First-principles data

crystal, space group, system, method, remark, result, experiment
MgMnSe2, No. 33, -, a study of an altermagnet's splitting in HSE06 (with r2SCAN+rVV10's k-mesh correction), from a coarse k-mesh, HSE06 mean altermagnetic band splitting 0.009 eV, -
Na3LiCu2S3, P4/nmm, -, DFT-HSE06, -, calculated band gap 1.89 eV, -
Pb3WO6, No. 148, -, DFT-r2SCAN, -, calculated smallest direct gap 2.08 eV, -
BiGaO3, No. 161, -, DFT-r2SCAN, -, average volume per atom 12.2 Å³ per atom, -
Sb4Si3S12, No. 146, -, DFT-r2SCAN, -, density 2.27 g/cm3; cohesive energy 3.56 eV per atom, -
Li4Ta5Os4Al3, No. 121, -, DFT-PBE, -, heat of formation -0.34 eV per atom, -
ReSeBr3, No. 12, -, r2SCAN+rVV10, -, highest magnetic moment on any atom 0.26 μB; magnetisation μ0M 0.00 T; FM stabilisation energy against the most favourable competing order -11 meV per magnetic atom, -
delafossite AgScO2, -, -, DFT-r2SCAN, -, density 5.57 g/cm3; signed distance to the hull of all other phases (positive above) -32 meV per atom; cohesive energy 5.64 eV per atom, -
CaSeO4·2H2O, No. 15, -, r2SCAN+rVV10, -, heat of formation -1.47 eV per atom, formation enthalpy = -407.9 kcal/mol for CaSeO4(H2O)2 (298 K)
SnTe, No. 62, -, HSEsol, -, net spin moment 0.00 μB per atom, -
FeGeF8, No. 12, -, r2SCAN+U, -, average volume per atom 13.4 Å³ per atom, -
Pb2MnF6, No. 12, -, DFT-r2SCAN, -, heat of formation -2.64 eV per atom, -
Re2MnB2, P4/mbm, no spin, DFT-r2SCAN, -, density 14.92 g/cm3; cohesive energy 6.25 eV per atom; density of states at the Fermi level 0.751 per eV per atom, -
Fe3SbAs2O12, No. 13, -, r2SCAN+U, -, average volume per atom 10.1 Å³ per atom, -
LiNiMn2F7, P-1, -, r2SCAN+U, -, average volume per atom 11.8 Å³ per atom, -
BaDy2NiO5, No. 62, -, r2SCAN+U, -, density 8.15 g/cm3; signed distance to the hull of all other phases (positive above) -4 meV per atom, -